{"formula": "titanium(IV) nitrate", "sg": "P2₁/c", "xc": "r2SCAN+rVV10", "energy of formation [eV per atom]": -0.8}
{"formula": "defect chalcopyrite zinc gallium telluride", "xc": "HSE06", "energy of formation [eV per atom]": -0.5}
{"formula": "NaCaTiTaO₆", "sg": "P2₁", "xc": "r²SCAN", "energy of formation [eV per atom]": -3.2}
{"formula": "KVO2(SO4)·H2O", "sg": "P21/c", "xc": "HSE06", "energy of formation [eV per atom]": -1.7}
{"formula": "Ti₄As₃", "sg": "I-43d", "xc": "optB86b-vdW", "energy of formation [eV per atom]": -0.9}
{"formula": "Th₂SiS", "sg": "R-3m", "xc": "r²SCAN", "energy of formation [eV per atom]": -1.4}
{"formula": "Hf2ZrO", "sg": "Cc", "xc": "r²SCAN", "energy of formation [eV per atom]": -1.5}
{"formula": "TlCrSnS₄", "sg": "Pm", "xc": "r2SCAN+rVV10", "energy of formation [eV per atom]": -0.7}
{"formula": "Sr₂SiSe₂S₂", "sg": "Ama2", "xc": "r2SCAN+rVV10", "energy of formation [eV per atom]": -1.7}
{"formula": "Zn2Sn2Sb3P", "sg": "C2", "xc": "r²SCAN", "energy of formation [eV per atom]": -0.1}
{"formula": "AgBSe₂", "sg": "I-42d", "xc": "r²SCAN", "energy of formation [eV per atom]": -0.1}
{"formula": "Mn3C", "sg": "Pnma", "xc": "r²SCAN", "energy of formation [eV per atom]": 0.0, "observed": "formation enthalpy = -15.062 kJ/mol, or -0.039027 eV/atom (298 K)"}
{"formula": "TiVInC", "sg": "P-3m1", "xc": "r²SCAN", "energy of formation [eV per atom]": -0.6}
{"formula": "CsSrSiO₃(OH)", "sg": "P2₁", "xc": "r2SCANh", "energy of formation [eV per atom]": -2.6}
{"formula": "LaGeS₃", "sg": "P2₁/c", "xc": "r2SCANh", "energy of formation [eV per atom]": -1.5}
{"formula": "Ag4Zn3", "sg": "I4/mmm", "xc": "r²SCAN", "energy of formation [eV per atom]": 0.0}